Computed values

Within PBE+D3(BJ), trigonal HfVPtTe₆ in #156 (under biaxial strain of -0.75% in the (0001) plane) is found to have a mean atomic volume of 25.8 Å³ per atom.

Within SevenNet-0 (machine-learned potential), trigonal ordered Si₀.₅Sn₀.₅ in #156 is found to have a frequency of the lowest Γ-point optical mode (negative values denote imaginary frequencies) of 51.99 cm-1.

bcc elemental rubidium was studied in AM05, where its N(E) within ~0.2 eV of E_F equals 0.887 states/eV per atom and its mean Fermi velocity ⟨v_F⟩ equals 7.372 10⁵ m/s.

rhombohedral ordered BiTe₀.₅Se₀.₅ in #166 was studied in DFT (PBEsol) (remark: doubtful), where its mean Fermi velocity ⟨v_F⟩ equals 9.713 10⁵ m/s.

tetragonal ordered ZnS₀.₆Te₀.₄ in #119 was studied in PBEsol+D3(BJ), where its bulk elastic modulus equals 67 GPa.

Within DFT (PBEsol), orthorhombic GeHfO₄ in #65 is found to have a m_h* (harmonic average over directions) of 1.659 m_0, a VRH shear modulus G of 115.8 GPa, a modulus of elasticity (Hill average) of 297.1 GPa, a Poisson's ratio ν_H in the Hill approximation of 0.283 and a polycrystalline P-wave velocity of 6.921 km s⁻¹.

Within SevenNet-l3i5 (machine-learned potential), monoclinic Co₃Ni₅Si₈ in #6 (uniaxially strained by +1% along [001]) is found to have a mean atomic volume of 12.1 Å³ per atom.

cubic KLaHfTiO₆ in #216 was studied in r2SCAN meta-GGA, where its ΔE_f equals -3.45 eV per atom.

Within revPBE, trigonal RuCoNiSi₆ in #156 is found to have a N(E) within ~0.2 eV of E_F of 0.369 states/eV per atom.

orthorhombic FeTeSe in #31 (uniaxially strained by -1.5% along [010]) was studied in DFT (PBE), where its mean atomic volume equals 19.3 Å³ per atom.

monoclinic Cs₃GaP₂ in #15 was studied in DFT (PBE), where its calculated electronic band gap equals 1.13 eV.

PbFCl-type SrFCl was studied in GW (G0W0@PBEsol), where its calculated direct gap E_g,dir equals 8.626 eV.

trigonal Sc₂Ge₂Se₅ in #164 was studied in r²SCAN+rVV10 (remark: without LO-TO splitting), where its ω_max(Γ) equals 286 cm-1.

Within r2SCAN meta-GGA, orthorhombic ZrTaNb₂N₄ in #25 (under biaxial strain of -2% in the (001) plane) is found to have a longest Ta–neighbour distance in the first coordination sphere of 2.215 Å and an ε_zz (z normal to the (001) plane) of 1.304 %.

Within DFT (PBE), rhombohedral Ti₂NbTa₂C₅ in #160 (uniaxially strained by -3% along [0001]) is found to have a calculated electronic band gap of 0.00 eV.

Within DFT (PBE), tetragonal Sr₂FePtO₆ in #123 is found to have a N(E) within ~0.2 eV of E_F of 0.481 states/eV per atom, a spin polarization near the Fermi level of -31.18 % and a largest on-site spin moment of 3.087 Bohr magnetons.